| formula | symmetry | case | theory | d(Ga–P) of the most stretched bond at tensile strain ε = 12.5% [Å] | d(Ga–P) of the most stretched bond at tensile strain ε = 13.2% [Å] | d(Ga–P) of the most stretched bond at tensile strain ε = 14.1% [Å] | d(Ga–P) of the most stretched bond at tensile strain ε = 14.6% [Å] | d(Ga–P) of the most stretched bond at tensile strain ε = 14.8% [Å] | d(Ga–P) of the most stretched bond at tensile strain ε = 15% [Å] |
|---|---|---|---|---|---|---|---|---|---|
| indium phosphide (InP) | No. 216 | ordered alloy formed by replacing 1 out of every 4 In atoms with Ga, charge-neutral In3GaP4 cell with P-43m symmetry, under [111] uniaxial tensile stress, remaining stresses zero | r2SCAN meta-GGA | 2.717 | 2.795 | 2.874 | 2.918 | 2.987 | 3.032 |